Calculated properties

* GaAl2As3 (space group Immm): PET-OMAD-S (machine-learned potential) bulk modulus 78 GPa
* Sn<sub>3</sub>TiS<sub>7</sub>Te (space group P3m1): rVV10 bulk modulus 36 GPa
* ordered HgS<sub>0.375</sub>Se<sub>0.625</sub> (space group R3m): DFT (PBEsol) bulk modulus 54 GPa
* L12 Cu<sub>3</sub>Al (space group Pm-3m): r2SCAN meta-GGA bulk modulus 149 GPa
* Ta5Pt (space group C2/m): DFT (PBEsol) bulk modulus 230 GPa
* La<sub>2</sub>S<sub>2</sub>Se (space group Immm): r2SCAN meta-GGA bulk modulus 50 GPa
* antifluorite sodium selenide (space group Fm-3m): DFT (PBEsol) bulk modulus 25 GPa
* TiPtSi (space group P63mc): DFT (PBEsol) bulk modulus 177 GPa
* CoCuSn<sub>4</sub> intermetallic (space group P4/mmm): MACE-MPA-0 (machine-learned potential) bulk modulus 68 GPa
* ordered Zr<sub>0.5</sub>Ti<sub>1.5</sub>N (space group Amm2): DFT (PBEsol) bulk modulus 208 GPa
* SrAg<sub>2</sub>GaSn intermetallic (space group Imm2): PET-OMAD-S (machine-learned potential) bulk modulus 57 GPa
* ordered CdSe<sub>0.25</sub>S<sub>0.5</sub>Te<sub>0.25</sub> (space group Pm): Stillinger-Weber (force field) bulk modulus 54 GPa
* HfCr2SiC4 (space group P3m1): MACE-MPA-0 (machine-learned potential) bulk modulus 162 GPa
* CsBa<sub>2</sub>O<sub>6</sub>I (space group R3): DFT (PBEsol) bulk modulus 44 GPa
* TaWSe<sub>3</sub>S (space group Pm): HSE06+D3(BJ) bulk modulus 69 GPa
* Lu2ZnC (space group P63/mmc): DFT (PBEsol) bulk modulus 73 GPa